Simulation summary

Compound, Space group, Method, Average bond length from Pt to its 3 closest atoms [angstrom]
PtNiHf4Si6, "Fmm2, orthorhombic", r2SCAN, 2.278